Simulation summary

When a surface Rh atom (bonded to H and 9 Rh, and to C of the adsorbate; 0.1 Å above the adsorbate-free surface's top heavy atom) beside the adsorbed product of the step OMe* → O* + CH3* (earlier: OMe is adsorbed alone) on bare (111)-oriented rhodium surface (surface concentration Γ = 1.01 nm⁻²) is calculated with r2SCAN on r2SCAN+rVV10 geometries (remark: the product may have lower forms), the Bader charge of Rh (ground state) is 0.05 e and the Bader charge of Rh (with the core hole, counting its charge) is -0.07 e.